Computed values

compound; system; functional; remark; activation energy (Ea) relative to the adsorbed reactant state [eV]; transition-state energy referenced to the vapour-phase reactant [eV]; transition-state destabilization relative to the clean surface, both energies referenced to the gas (positive = less stable) [eV]
reaction Ru(C2H5)Cp(CO)2* → Ru(CH3CH)Cp(CO)2* + H* on Ru(0001) precovered with 7.5 H per nm²; slab cell with a surface area of 1.59 nm²; optB88-vdW//rev-vdW-DF2; the same calculation in rev-vdW-DF2 missed its lab check on clean surfaces' barriers; 0.33; -2.11; 0.18